[r²SCAN+D4+SOC] Zn₃Se₂Te [Imm2, no. 44], point defect Sb(Se), 1 in every 10 substituted (remark: doubtful: it includes the strain energy of another functional's geometry): substitution energy = 2.46 eV
[SCAN] SnCd₂K₂Rb₂Si [Amm2, no. 38]: computed band gap = 0.31 eV
[DFT (PBEsol)] ZnSc₂O₄ [R3m, no. 160], point defect Zn(Sc)× (4-fold site), supercell size: 28 atoms, reference: pure elements: formation energy = 6.61 eV
[r²SCAN+rVV10] In₃Pd₂ [P-3m1, no. 164], point defect Hf(Pd), 1 in every 12 substituted: density of states within about 0.4 eV of the Fermi level = 0.318 states/eV per atom
[vdW-DF-C09] W3VS7Te [P3m1], neutral Te-on-S antisite (site 2 of 7), 36-atom cell, from the pure elements (remark: doubtful: it includes the strain energy of another functional's geometry): formation energy = 1.61 eV
[DFT (PBEsol)] Al₂Ga₄Ca₃ [C2/m, no. 12], (010) surface plane, film 6.6 angstroms in thickness: density of states within about 0.2 eV of the Fermi level = 0.592 states/eV per atom
[HSEsol] InZnLaMg [F-43m, no. 216], (110) surface plane, film 7.7 angstroms in thickness: computed band gap = 0.00 eV
[r²SCAN+rVV10] MnCO3 [P2/c] (remark: not the ground state): largest spin moment on one atom = 4.405 μB [experiment: MnCO3 (calcite, R-3c): ordered moment 5 μB (for Mn)]
[r2SCAN meta-GGA] Al₂Pt₂FeMnTi₂ [P-4m2, no. 115]: density of states within about 0.4 eV of the Fermi level = 0.261 states/eV per atom, spin polarisation near the Fermi level = 31.20 %, largest spin moment on one atom = 1.678 μB
[r2SCAN meta-GGA] stannite-type CZGS, point defect Ag(Cu), 1 in every 8 substituted: computed widest gap near the Fermi level = 0.763 eV, computed gap between filled and empty levels = 0.763 eV [experiment: undoped Cu2ZnGeS4 (stannite, I-42m): band gap 2.25 eV (300 K, direct)]
[r2SCAN meta-GGA] Ta₇HfC₈ [P2/m, no. 10], point defect v(Ta)× (site 1 of 5), supercell size: 32 atoms, reference: pure elements: formation energy = 4.15 eV
[r2SCAN meta-GGA] RhMnCuSe₄ [Imma, no. 74], point defect Sb(Se) (next to 1 Cu, 2 Mn and 1 Rh), 1 in every 16 substituted (remark: not the ground state): density of states within about 0.4 eV of the Fermi level = 0.375 states/eV per atom, spin polarisation near the Fermi level = 38.00 %, net spin moment of the cell = 12.01 μB, largest spin moment on one atom = 3.599 μB
[MACE-MPA-0+D3(BJ) (machine-learned potential)] SnMgK₂Te₄ [I-42m, no. 121], point defect v(K)×, supercell size: 32 atoms, reference: pure elements: formation energy = 2.63 eV
[HSE06 hybrid DFT] GaGe₃C₃N [Pm, no. 6]: computed band gap = 2.90 eV
[HSEsol] Al₆Ag [R-3m, no. 166]: density of states within about 0.4 eV of the Fermi level = 0.287 states/eV per atom
[r²SCAN+D3(BJ)-ATM] Al₂Ga₅P₃Sb₄ [Cm, no. 8]: computed gap between filled and empty levels = 0.000 eV